Computed values

Calculations on W substituting for Ni at the Σ3 (112)[1-10] symmetric tilt grain boundary in NiAl with the CsCl structure (substitutional at a Ni site 1.3 Å from the GB plane, one solute per 0.80 nm²) with r²SCAN (remark: not checked against measurements) yield an E_seg relative to a substitutional site in bulk NiAl (negative if bound) of -0.31 eV.
With r²SCAN, we obtain for P substituting for Ni at the coincidence interface of NiAl(110) with bcc Ta(110) (substituting on the most open Ni site, one solute atom per 0.70 nm², matched at 2:3 surface cells, rotated by 0°, Ta strained by 0.1% and 0.1%) (remark: not checked against measurements; an idealized interface, with no sites tried inside the Ta; the solute relaxes over 1 Å off that site) an E_seg relative to a substitutional site in bulk NiAl (negative if bound) of -2.33 eV.
With RPBE, we obtain for S substituting for Ni at the coincidence interface of NiAl(110) with O-terminated α-quartz SiO2(0001) (one solute atom per 1.74 nm², matched at 15:8 surface cells, rotated by 30°, SiO2 strained by 2.9% and 0.8%) (remark: not checked against measurements; an idealized interface, with no sites tried inside the SiO2; the partner has distorted; the solute relaxes over 1 Å off that site) an energy of the solute at its most stable segregation site minus that on a substitutional site in bulk NiAl of -3.36 eV.